DFT results

* C13H14Cl2N2Zn (space group P21/m, No. 11): HSE06 theoretical min. direct gap 4.90 eV, theoretical band gap including spin-orbit coupling 4.81 eV
* HfZr2Se4 (space group C2/m, No. 12): r2SCAN plasma frequency 2.03 eV, root-mean-square Fermi velocity 3.09 ×10⁵ m/s, bulk resistivity × electron mean free path 40.6 ×10⁻¹⁶ Ω m², ωp,min 1.24 eV, ħω_p (max) 2.41 eV, product of resistivity and electron mean free path along the most favourable axis 30.4 ×10⁻¹⁶ Ω m²
* HTeSe2 (space group C2/m, No. 12): r2SCAN+rVV10 real relative permittivity (n² − k²) at 633 nm -5.6, imaginary part of the dielectric function at 633 nm 6.1
* CoSbO4 (space group Cmmm, No. 65): HSE06 theoretical min. direct gap 2.29 eV, theoretical band gap including spin-orbit coupling 2.31 eV, theoretical smallest direct gap including spin–orbit coupling (SOC) 2.31 eV
* SrAuAl6 (space group P4/mmm, No. 123): r2SCAN imaginary part of the interband dielectric function at 0.5 eV 36, imaginary part of the interband dielectric function at 0.75 eV 28, imaginary part of the interband dielectric function at 1 eV 32, imaginary part of the interband dielectric function at 1.25 eV 25, imaginary part of the interband dielectric function at 1.5 eV 23, imaginary part of the interband dielectric function at 2 eV 22
* Na3Ba3As2P (space group P-62m, No. 189): r2SCAN+rVV10 V/N 29.3 A^3/atom
* C6H5F3N2OS (space group Pnma): r2SCAN+rVV10 minimum H–N interatomic distance 1.03 angstrom, minimum C–H interatomic distance 1.08 angstrom, minimum C–O interatomic distance 1.23 angstrom, minimum C–F interatomic distance 1.33 angstrom, nearest-neighbour C–C distance 1.35 angstrom, minimum C–N interatomic distance 1.36 angstrom
* Ba3SeF3 (space group R-3): r2SCAN+rVV10 barium electric field gradient (Vzz) 4.97 ×10²¹ V/m², ηQ(Ba) 0.52, magnitude of CQ(Ba) 28.3 MHz, highest ν_NQR(Ba) 14.8 MHz, selenium electric field gradient (Vzz) 2.00 ×10²¹ V/m², ηQ(Se) 0.00
* Ba2Sn4Bi5 (space group C2/m, No. 12), 119Sn Mössbauer spectroscopy: r2SCAN+rVV10 site-averaged isomer shift δIS (CaSnO3 or SnO2 reference) 2.55 mm/s
* CuNiF5 (space group P-1, No. 2): r2SCAN+U average Cu Bader charge 1.49 e, average Ni Bader charge 1.75 e, average F Bader charge -0.65 e
* LaMgBi2 (space group P4/nmm, No. 129): r2SCAN+rVV10 unscreened intraband plasma energy 3.81 eV, lowest bare plasma energy over all polarisations 2.21 eV, energy of the lowest plasmon mode 12.09 eV, αs (opaque sample) 50 %, fraction of daylight transmitted by a 10-nm-thick film 27 %, width of the hyperbolic frequency range 0.00 eV
* LaAgHg (space group P-6m2): r2SCAN optical reflectivity R at 450 nm 48 %, optical reflectivity R at 550 nm 61 %, optical reflectivity R at 633 nm 72 %, optical reflectivity R at 650 nm 73 %
* ordered Ba0.5Sr0.5Au2 (space group P6/mmm, No. 191): r2SCAN G 18.5 GPa, tensile modulus 50.0 GPa, Poisson ratio 0.35, ρ 10.4 g/cm³, bulk modulus B 49.3 GPa, universal elastic anisotropy (AU) 0.68
* SrAgScTe2Se (space group Cmcm, No. 63): r2SCAN+rVV10 elastic constant C11 89.9 GPa, elastic constant C12 31.8 GPa, elastic constant C13 30.9 GPa, elastic constant C22 76.9 GPa, elastic constant C23 31.3 GPa, elastic constant C33 89.2 GPa
* MgSc2HfS6 (space group R3): r2SCAN conduction-band effective mass 1.40 m_0
* Fe2GaSi (space group Pm-3m, No. 221): r2SCAN per-atom electron population of the occupied Fe(3d) states 7.2, DOS-weighted average of E − EF over occupied Fe 3d states -1.57 eV, per-atom electron population of the occupied Ga(4s) states 1.0, DOS-weighted average of E − EF over occupied Ga 4s states -7.97 eV, per-atom electron population of the occupied Ga(4p) states 2.3, DOS-weighted average of E − EF over occupied Ga 4p states -4.75 eV
* Sr3PtSn2 (space group Pnma, No. 62): r2SCAN average Bader volume of Sr 22.7 Å^3, average Bader volume of Pt 33.8 Å^3, average Bader volume of Sn 47.9 Å^3
* YScO2S (space group P4mm, No. 99): r2SCAN per-atom electron population of the occupied Y(4d) states 1.3, band center ε_4d − E_VBM of occupied Y states -2.89 eV, per-atom electron population of the occupied Sc(3d) states 1.3, band center ε_3d − E_VBM of occupied Sc states -2.95 eV, per-atom electron population of the occupied O(2p) states 4.9, band center ε_2p − E_VBM of occupied O states -2.83 eV
* V2Sb (space group I4/mmm, No. 139): r2SCAN Fermi-level DOS including spin-orbit effects 0.38 per eV per atom
* Ni5GaP (space group P4/mmm, No. 123): r2SCAN G 99.4 GPa, tensile modulus 257 GPa, Poisson ratio 0.29, ρ 8.31 g/cm³, bulk modulus B 207 GPa, universal elastic anisotropy (AU) 0.16
* TiFe2Ni9 (space group P4/mmm): r2SCAN unscreened intraband plasma energy 3.63 eV, lowest bare plasma energy over all polarisations 2.84 eV, energy of the lowest plasmon mode 11.50 eV, localized surface plasmon resonance quality factor −ε1/ε2 at 633 nm 0.28, αs (opaque sample) 33 %, fraction of daylight transmitted by a 10-nm-thick film 13 %
* Tl9GdTe6 (space group I4/m, No. 87): r2SCAN+rVV10 me* in the ab plane 0.28 m_0, electron effective mass me* along the c direction 0.15 m_0
* RhPt12Zn3 (space group P4/mmm, No. 123): r2SCAN formation enthalpy -0.29 eV per atom
* Rb2BaHg2S4 (space group C2/m, No. 12): HSE06 theoretical bandgap 2.09 eV
* AgZn6Ga5 (space group Pmmm, No. 47): r2SCAN plasma frequency 7.15 eV, root-mean-square Fermi velocity 11.1 ×10⁵ m/s, bulk resistivity × electron mean free path 11.3 ×10⁻¹⁶ Ω m², ωp,min 6.04 eV, ħω_p (max) 7.95 eV, product of resistivity and electron mean free path along the most favourable axis 9.24 ×10⁻¹⁶ Ω m²
* ScV2O6 (space group Cm, No. 8): r2SCAN+U depth of the other spin channel's band edge below the valence band maximum 2.15 eV, onset of opposite-spin states above the bottom of the conduction band 0.07 eV
* PbPmInBr6 (space group P-31c, No. 163): r2SCAN+rVV10 effective mass of holes in the a–b plane 1.0 m_0, effective hole mass along the crystallographic c axis 4.8 m_0
* Cm3Re2O10 (space group C2/m, No. 12): r2SCAN energy separation to the next valence band of the same spin 0.77 eV
* ZrCo2Ga3 (space group P6/mmm, No. 191): r2SCAN imaginary part of the interband dielectric function at 3 eV 12, imaginary part of the interband dielectric function at 5 eV 12
* Be3Mn4Ge3O12S (space group P-43n, No. 218): r2SCAN+U formation energy relative to the convex hull 0.0 meV per atom, ρ 3.78 g/cm³
* C12H24N10O8Zn (space group P-1, No. 2): r2SCAN+rVV10 electron effective mass along a direction 11° from [110] 3.7 m_0, electron effective mass along a direction 7° from [1−10] 10 m_0
* K2AgCl4 (space group P4/mmm): r2SCAN+rVV10 V/N 29.0 A^3/atom